Computed values

[vdW-DF-cx] NiFe (P4/nmm), (100) surface, 7.3 Å film: density of states within about 0.2 eV of the Fermi level = 1.126 states/eV per atom, spin polarisation near the Fermi level = -62.35 %, largest spin moment on one atom = 2.941 μB
[DFT (r2SCAN)] BaSrCa2Au4In4 (#12): volume = 27 Å³/atom
[r²SCAN+SOC] HfAgGe2(100) slab (#129), 3.8 Å thick film: density of states within about 0.2 eV of the Fermi level = 0.536 states/eV per atom
[LAK] HfTeSe4 (#10) (remark: doubtful: it includes the strain energy of another functional's geometry): energy of formation = -0.7 eV/atom
[DFT (PBEsol)] CePdP (P63/mmc), (11-20) surface, 8.3 Å film: calculated band gap = 0.0 eV
[hybrid DFT (HSE06)] Ti4TaN4 (#87), W substituting for Ti (WTi), substituted fraction x = 1/16: density of states within about 0.4 eV of the Fermi level = 0.273 states/eV per atom
[r²SCAN+D4] Rb3AuI2 (#139), neutral vacant Rb site (VRb) (next to 1 Au and 5 I), supercell of 30 atoms: net spin moment of the cell = 1 μB, largest spin moment on one atom = 0.313 μB
[DFT (r2SCAN)] GdNbO4 (I41/a), (101) surface, 9.4 Å film: net moment = 1.2 μB/atom
[DFT (r2SCAN)] AcHO2(100) slab (#11), 17.3 Å thick film: surface energy = 0.6 J/m2
[vdW-DF-C09] wolframite-type scandium tantalate, Nb substituting for Sc (NbSc), substituted fraction x = 1/4 (remark: doubtful: it includes the strain energy of another functional's geometry): substitution energy = 4.8 eV
[r²SCAN+D3(BJ)] orthorhombic perovskite bismuth indate(010) slab (#33), 8.4 Å thick film: surface energy = 1.1 J/m2
[DFT (LDA)] CsNaHgTe2 (#119) (remark: doubtful: it includes the strain energy of another functional's geometry): energy of formation = -0.7 eV/atom
[rVV10] 4H(a)-tantalum diselenide, As substituting for Se (AsSe) (site 3 of 4), substituted fraction x = 1/24: density of states within about 0.4 eV of the Fermi level = 0.695 states/eV per atom
[HSE06+D3] cadmium(II) bromide (CdBr2) (#166), ultrathin sheet, number of layers: 2: calculated smallest direct gap = 4.328 eV, hole mass (harmonic mean over directions) = 1.085 m_e
[DFT (PBEsol)] Ag2SiSeTe2 (Cmc21): elastic Debye temperature = 177.6 K
[vdW-DF-C09] V3Al (Fm-3m), (110) surface, 6.4 Å film: work function = 4.3 eV
[WC] MgCdS2 (Pmmn), (010) surface, 13.2 Å film: calculated smallest direct gap = 1.187 eV
[TASK] Pt3Sn (P63/mmc), (0001) surface, 4.6 Å film: work function = 4.9 eV
[PBEsol+SOC] GdCoSi3 (I4mm), (100) surface, 4.0 Å film: density of states within about 0.2 eV of the Fermi level = 0.850 states/eV per atom, largest spin moment on one atom = 6.725 μB, largest orbital moment on one atom, in size = 0.079 μB
[DFT (LDA)] CaPdF5 (#15), O substituting for F (OF) (site 1 of 3), with 5% oxygen (remark: doubtful: a missing or small moment may come from starting with too little spin, or none): net spin moment of the cell = 1 μB, largest spin moment on one atom = 0.590 μB
[EAM (force field)] Zr8Au (#139) (remark: without LO-TO splitting): top optical phonon = 168 cm-1
[optB88-vdW] BaCaAs2 (#187), Ge substituting for As (GeAs), substituted fraction x = 1/16: net spin moment of the cell = 0.919 μB, largest spin moment on one atom = 0.184 μB
[DFT (r2SCAN)] Zr5Te4 (#87), Hf substituting for Zr (HfZr) (7-fold site), substituted fraction x = 1/15: density of states within about 0.4 eV of the Fermi level = 0.626 states/eV per atom
[hybrid DFT (HSE06)] Sc2ZnAl3 (#25), Li substituting for Zn (LiZn), with 25% lithium: density of states within about 0.4 eV of the Fermi level = 0.413 states/eV per atom